CsK2Au3As2 (space group R-3m)
functional: DFT (r2SCAN)
electron effective mass: 0.25 m_0

AlNbO4 (space group Fd-3m)
functional: TASK
electron effective mass: 3.39 m_0

KNaCu2Te2 (space group P-3m1)
functional: DFT (PBEsol)
electron effective mass: 0.10 m_0

Ba2HFI2 (space group P21/m), 2 + 2 superlattice
functional: DFT (LDA)
electron effective mass: 0.48 m_0

Mg3ZnSeSTe2 (space group Pm), 2 + 2 superlattice
functional: DFT (PBEsol)
electron effective mass: 0.19 m_0

SnGeO4 (space group I-4m2)
functional: LAK
electron effective mass: 0.25 m_0

AgAlGaS3Br (space group Cm), 1 + 1 superlattice
functional: AM05
electron effective mass: 0.24 m_0

GdAsO4 (space group I41/amd)
functional: hybrid DFT (HSE06)
electron effective mass: 0.44 m_0